Calculated properties

compound  theory  remark  length of the breaking Hf-N bond in the transition state [Å]  total net Bader charge of the adsorbed species in the TS geometry [e]  ΔE_ZPE‡ for the forward reaction [eV]
reaction HfCpNCl2* → HfCpCl2* + N* on Hf/N-terminated HfN(100)  rev-vdW-DF2  the saddle has no imaginary mode on a rigid slab  2.81  -1.66  -0.02